First-principles data

crystal, space group, system, theory, remark, result
Hf₂Zr₃Rh₃, Immm, -, r²SCAN, -, average DOS within approximately ±0.2 eV of the Fermi level 0.869 states/eV per atom
Ti₃SiO(110), Cmcm, 6.0-Å-thick slab, GGA-PBEsol, -, average DOS within approximately ±0.2 eV of the Fermi level 0.947 states/eV per atom
TiTaIr₂(110), P4/mmm, 10.2-Å-thick slab, HSE, -, average DOS within approximately ±0.2 eV of the Fermi level 0.509 states/eV per atom
MnAl5, P6322, "(10-10) surface, 8.2 Å film", r²SCAN, doubtful, average DOS within approximately ±0.2 eV of the Fermi level 0.553 states/eV per atom
V2Ru2Ga, Cmcm, "(010) surface, 10.6 Å film", LDA, -, average DOS within approximately ±0.2 eV of the Fermi level 1.092 states/eV per atom
HfZr₂Ag, -, "(110)-oriented film, thickness ≈ 9 Å, Ti substituted for the outermost Zr", HSE, -, average DOS within approximately ±0.2 eV of the Fermi level 0.595 states/eV per atom; spin polarisation near the Fermi level 34.61 %; maximum atom-resolved spin moment 1.480 Bohr magnetons
MgScHf(100), P4/nmm, 7.9-Å-thick slab, r²SCAN, -, average DOS within approximately ±0.2 eV of the Fermi level 1.151 states/eV per atom
MnFe₃Ni(110), I4mm, 3.9-Å-thick slab, GGA-PBEsol, doubtful, average DOS within approximately ±0.2 eV of the Fermi level 1.215 states/eV per atom; spin polarisation near the Fermi level -6.24 %; maximum atom-resolved spin moment 2.697 Bohr magnetons
HfZr2C3, P-3m1, -, r²SCAN, -, average DOS within approximately ±0.2 eV of the Fermi level 0.128 states/eV per atom
V₄W₃, I4/mmm, -, GGA-PBEsol, -, average DOS within approximately ±0.2 eV of the Fermi level 0.979 states/eV per atom; Voigt–Reuss–Hill shear modulus 47.25 GPa; E_VRH 133.2 GPa; C11 379.4 GPa; C12 171.1 GPa; C13 185.3 GPa
Y2Hf2Ir3, R-3m, "(10-11) surface, 3.9 Å film", GGA-PBEsol, -, average DOS within approximately ±0.2 eV of the Fermi level 0.920 states/eV per atom
LiNbO3-type LiReO₃, -, -, r²SCAN+rVV10, -, average DOS within approximately ±0.2 eV of the Fermi level 0.459 states/eV per atom
TiNiZnIn, F-43m, -, OFR2, -, average DOS within approximately ±0.2 eV of the Fermi level 0.515 states/eV per atom; Fermi velocity averaged over the Fermi surface 3.937 10⁵ m/s
TiRuFeAl(110), F-43m, 6.3-Å-thick slab, r²SCAN, doubtful, average DOS within approximately ±0.2 eV of the Fermi level 0.820 states/eV per atom; spin polarisation near the Fermi level -10.12 %; maximum atom-resolved spin moment 2.751 Bohr magnetons
Sr₃Al₂Si₂, Immm, -, GGA-PBEsol, -, average DOS within approximately ±0.2 eV of the Fermi level 0.308 states/eV per atom
TaSiP(100), P4/nmm, 8.5-Å-thick slab, HISS, -, average DOS within approximately ±0.2 eV of the Fermi level 0.306 states/eV per atom
Y₂GaSi₂, -, "(100)-oriented film, thickness ≈ 8 Å, indices referred to the ordered cell, La substituted for the outermost Y", GGA-PBEsol, -, average DOS within approximately ±0.2 eV of the Fermi level 0.707 states/eV per atom
VTlF₂, -, "(11-20)-oriented film, thickness: approx. 10 Å, indexing: ordered cell", HSE, -, average DOS within approximately ±0.2 eV of the Fermi level 0.117 states/eV per atom; spin polarisation near the Fermi level 12.08 %; maximum atom-resolved spin moment 2.425 Bohr magnetons
Hf₃TaMn₄(110), P4/mmm, 10.9-Å-thick slab, r²SCAN, -, average DOS within approximately ±0.2 eV of the Fermi level 0.700 states/eV per atom; spin polarisation near the Fermi level -50.95 %; maximum atom-resolved spin moment 3.382 Bohr magnetons
Sc₃SbSe₂(010), C2/c, 17.6-Å-thick slab, r²SCAN+SOC, -, average DOS within approximately ±0.2 eV of the Fermi level 0.574 states/eV per atom
Ag₂Cu₃(100), P4/nmm, 11.5-Å-thick slab, r²SCAN, doubtful, average DOS within approximately ±0.2 eV of the Fermi level 0.255 states/eV per atom
layered perovskite Sr₂RuO₄(001), -, 12.7-Å-thick slab, GGA-PBEsol, -, average DOS within approximately ±0.2 eV of the Fermi level 0.495 states/eV per atom
CoNi2Te2, Ibam, -, LDA, -, average DOS within approximately ±0.2 eV of the Fermi level 0.558 states/eV per atom
Nb(111), Fd-3m, 11.0-Å-thick slab, HSE, -, average DOS within approximately ±0.2 eV of the Fermi level 0.553 states/eV per atom
CaAuAs(11-20), P-6m2, 10.8-Å-thick slab, GGA-PBEsol, -, average DOS within approximately ±0.2 eV of the Fermi level 0.317 states/eV per atom
PuIr2Si2, P4/nmm, "(100) surface, 6.1 Å film", r²SCAN, not the ground state, average DOS within approximately ±0.2 eV of the Fermi level 0.741 states/eV per atom; spin polarisation near the Fermi level 46.45 %; maximum atom-resolved spin moment 5.096 Bohr magnetons
Zr₈Sn, -, "(110)-oriented film, slab thickness ca. 14 Å, Miller indices {100} in the underlying cubic lattice, Sc substitution at the outermost Zr positions", HSE, -, average DOS within approximately ±0.2 eV of the Fermi level 1.087 states/eV per atom
LaPt, Fm-3m, -, HSE, -, average DOS within approximately ±0.2 eV of the Fermi level 0.462 states/eV per atom; Fermi velocity averaged over the Fermi surface 8.021 10⁵ m/s
LaScAl₂(110), P4/mmm, 5.0-Å-thick slab, r²SCAN+SOC, -, average DOS within approximately ±0.2 eV of the Fermi level 0.773 states/eV per atom
Ag₃Cu, -, "(110)-oriented film, slab thickness ca. 8 Å, Miller indices {100} in the underlying cubic lattice, Zn substitution at the outermost Ag positions", HSE12s, doubtful, average DOS within approximately ±0.2 eV of the Fermi level 0.228 states/eV per atom
Nb2WMo, -, "(110) film, about 9 Å thick", MS0, -, average DOS within approximately ±0.2 eV of the Fermi level 0.871 states/eV per atom
W₂Cr, -, "(101)-oriented film, slab thickness ca. 12 Å, Miller indices {310} in the underlying cubic lattice, Mn substitution at the outermost W positions", r²SCAN, doubtful, average DOS within approximately ±0.2 eV of the Fermi level 0.617 states/eV per atom; spin polarisation near the Fermi level 15.90 %; maximum atom-resolved spin moment 3.718 Bohr magnetons